Task: estimate the r2SCAN+U and HSE06 result for KFeMo₂O₈ [C2/c].
Answer: total (electronic + ionic) dielectric constant 8.7

Q: What does r2SCAN give for Sr₂ZnGe₂OS₆ [P4̄2₁m]?
A: The ΔE_hull is 0.0 meV per atom, the cohesive energy per atom is 4.23 eV atom⁻¹ and the density is 3.57 g/cm³.
In experiments on it, the density is 3.588 g/cm³ (tetragonal, X-ray density).